Q: What does r²SCAN+U give for TlMnF4·H2O (C2/c)?
A: The elastic modulus c11 is 66.2 GPa, the elastic modulus c12 is 29.2 GPa, the elastic modulus c13 is 19.2 GPa, the elastic modulus c22 is 35.7 GPa, the elastic modulus c23 is 18.5 GPa and the elastic modulus c33 is 42.1 GPa.

Task: estimate the r²SCAN+U result for tetragonal CdWSbO6 (#102).
Answer: average QTAIM charge of Cd 1.40 e, average QTAIM charge of W 2.93 e, average QTAIM charge of Sb 3.06 e and average QTAIM charge of O -1.23 e

Task: estimate the r2SCAN result for tetragonal SrIrPdGaSn (#129).
Answer: Drude plasma energy ħΩ_p 4.20 eV, Fermi velocity vF (rms) 5.13 ×10⁵ m/s, ρ·λ 15.0 ×10⁻¹⁶ Ω m², ωp,min 3.45 eV, ωp,max 4.53 eV and resistivity scaling figure of merit ρλ for the best axis 12.8 ×10⁻¹⁶ Ω m²

Q: What does r2SCAN give for Cu2GaAlO4 (P-3m1)?
A: The energy separation between the two highest valence bands is 0.00 eV.

Task: estimate the r2SCAN result for monoclinic Rh2CuAl8 (#12).
Answer: Drude plasma energy ħΩ_p 4.49 eV, Fermi velocity vF (rms) 6.60 ×10⁵ m/s, ρ·λ 17.4 ×10⁻¹⁶ Ω m², ωp,min 3.79 eV, ωp,max 5.15 eV and resistivity scaling figure of merit ρλ for the best axis 14.0 ×10⁻¹⁶ Ω m²

Task: estimate the r²SCAN shifted to the HSE06 gap result for mottramite (PbCuVO4(OH)).
Answer: index of refraction along a at a wavelength of 589 nm 2.16, refractive index at 589 nm for light polarized along b 2.14 and refractive index nc at 589 nm 2.23

Q: What does r2SCAN give for monoclinic Ca2YHfP4 (#10)?
A: The ρλ along the worst axis is 45.1 ×10⁻¹⁶ Ω m².

Task: estimate the r2SCAN result for orthorhombic La3Mg11 (#71).
Answer: smallest magnesium–magnesium separation d_min 2.88 Å and shortest La–Mg bond length 3.49 Å

Task: estimate the HSE06 result for monoclinic MgPtCl6 (#12).
Answer: theoretical smallest direct gap 2.54 eV, theoretical band-gap energy (incl. SOC) 2.55 eV and theoretical smallest direct gap including spin–orbit coupling (SOC) 2.60 eV

Task: estimate the r2SCAN result for orthorhombic Y3BC3 (#63).
Answer: abs. cross section per particle volume (small sphere in water, 400–700 nm) 13 μm²/μm³ and abs. cross section per particle volume (small sphere in water, 700–1350 nm) 5.5 μm²/μm³

Q: What does r2SCAN give for orthorhombic ScSi (#63)?
A: The Sc-3d N(EF) per eV per Sc atom is 0.72 and the Si-3p N(EF) per eV per Si atom is 0.16.

Q: What does r²SCAN+rVV10 give for Na3Li3MgI8 (R-3m)?
A: The electric field gradient asymmetry η at the magnesium nucleus is 0.00, the Mg quadrupolar coupling constant CQ (absolute value) is 0.387 MHz and the highest zero-field quadrupole resonance frequency of the Mg nuclei is 0.116 MHz.

Task: estimate the r2SCAN result for trigonal CuScSe2 (#156).
Answer: hole effective mass in the ab plane 0.60 m_0 and hole effective mass along c 0.66 m_0

Task: estimate the r2SCAN result for trigonal LiYPd2P2 (#164).
Answer: average Bader volume of Li 3.1 Å^3, average Bader volume of Y 14.8 Å^3, average Bader volume of Pd 19.0 Å^3 and average Bader volume of P 19.9 Å^3

Task: estimate the HSE06 result for monoclinic Li2UTi2S6 (#12).
Answer: theoretical band-gap energy 0.90 eV

Q: What does r²SCAN+rVV10 give for tetragonal SrSnS2 (#123)?
A: The principal component of the electric field gradient at the strontium site is 0.31 ×10²¹ V/m², the electric field gradient asymmetry η at the strontium nucleus is 0.00, the Sr quadrupolar coupling constant CQ (absolute value) is 2.30 MHz, the highest zero-field quadrupole resonance frequency of the Sr nuclei is 0.384 MHz, the principal component of the electric field gradient at the tin site is -0.23 ×10²¹ V/m² and the electric field gradient asymmetry η at the tin nucleus is 0.00.

Task: estimate the r2SCAN result for orthorhombic ordered Mg1.5Zn0.5Ag (#65).
Answer: ρλ along the worst axis 11.0 ×10⁻¹⁶ Ω m²

Q: What does r2SCAN give for monoclinic Ti3Zn2Ga4 (#12)?
A: The atomic volume is 15.2 Å³ per atom.

Task: estimate the r2SCAN result for Cs3Rb3Zn2O5 (Cm).
Answer: occupation n_5p per Cs atom 5.9, cesium 5p band centre (filled states only, valence band top at zero) -8.45 eV, occupation n_4p per Rb atom 6.0, rubidium 4p band centre (filled states only, valence band top at zero) -10.79 eV, occupation n_3d per Zn atom 9.9 and zinc 3d band centre (filled states only, valence band top at zero) -5.07 eV

Task: estimate the r2SCAN result for tetragonal MgAg2Bi (#123).
Answer: principal component of the electric field gradient at the bismuth site -34.7 ×10²¹ V/m², electric field gradient asymmetry η at the bismuth nucleus 0.00, Bi quadrupolar coupling constant CQ (absolute value) 354 MHz and highest zero-field quadrupole resonance frequency of the Bi nuclei 59.0 MHz

Q: What does r2SCAN give for cubic Bi4Au3O12 (#204)?
A: The occupation n_6s per Bi atom is 1.6, the EF-referenced center of mass of the occupied Bi 6s partial DOS is -8.80 eV, the occupation n_6p per Bi atom is 1.2, the EF-referenced center of mass of the occupied Bi 6p partial DOS is -4.73 eV, the occupation n_5d per Au atom is 8.8 and the EF-referenced center of mass of the occupied Au 5d partial DOS is -4.40 eV.

Task: estimate the r²SCAN+rVV10 shifted to the HSE06 gap result for cubic Fr2NaInBr6 (#225).
Answer: refractive index extrapolated to infinite wavelength 1.84, high-frequency dielectric constant 3.37, refractive index at 589 nm 1.88, Abbe no. 24, optical absorption edge at 1 μm⁻¹ (direct transitions only) 3.41 eV and theoretical offset of the absorption onset above the band gap 0.33 eV

Task: estimate the r2SCAN result for tetragonal ScTi2ZnC (#123).
Answer: color coordinate L* 76, color coordinate a* 0.00, b* value -1 and chroma in the CIE L*a*b* colour space 1

Task: estimate the r2SCAN result for rhombohedral Sc3Hf3TaN8 (#166).
Answer: unscreened free-carrier plasma energy ħω_p 4.77 eV, lowest bulk plasmon energy 1.79 eV, optical transparency window width ΔE above the plasmon 0.99 eV, total solar absorptance of an opaque surface 54 %, visible transmittance T_vis at a film thickness of 10 nm 90 % and hyperbolic bandwidth 0.00 eV

Task: estimate the r2SCAN result for orthorhombic LiPaGeS4 (#74).
Answer: hole effective mass along c 0.64 m_0, hole effective mass along the a axis 0.79 m_0 and effective hole mass parallel to b 2.3 m_0

Task: estimate the r2SCAN result for orthorhombic NbCoB2 (#62).
Answer: ε2 at 3 eV excluding the intraband (Drude) term 16 and ε2 at 5 eV excluding the intraband (Drude) term 12

Task: estimate the r2SCAN result for La4CuAl3 (P4/mmm) (remark: metallic, and in good metals electrons carry most of the heat).
Answer: Pugh's ratio B/G 1.91, speed of longitudinal sound waves 4.00 km/s, transverse speed of sound 2.22 km/s, average elastic wave velocity vm 2.47 km/s, ΘD 246 K and minimum lattice thermal conductivity 0.52 W/m·K

Q: What does r2SCAN give for monoclinic CeGaSe2 (#11)?
A: The average QTAIM charge of Ce is 1.75 e, the average QTAIM charge of Ga is 0.45 e and the average QTAIM charge of Se is -1.10 e.

Task: estimate the r²SCAN shifted to the HSE06 gap result for orthorhombic CsAmNb2O7 (#26).
Answer: refractive index extrapolated to infinite wavelength 2.03, high-frequency dielectric constant 4.14, refractive index at 589 nm 2.10, optical birefringence (λ → ∞) 0.028, birefringence Δn at 589 nm 0.050 and optical absorption edge at 1 μm⁻¹ (direct transitions only) 2.70 eV

Q: What does r2SCAN give for monoclinic K3SnF9 (#15)?
A: The ΔEf is -2.56 eV per atom.

Task: estimate the r²SCAN+rVV10 result for orthorhombic C4H4Li2O6 (#20).
Answer: electron effective mass m* 2.80 m_0

Task: estimate the r²SCAN+rVV10 result for monoclinic PdH2S4O14 (#14).
Answer: me* (15° from [001]) 31 m_0 and effective mass of electrons along the crystallographic b axis 42 m_0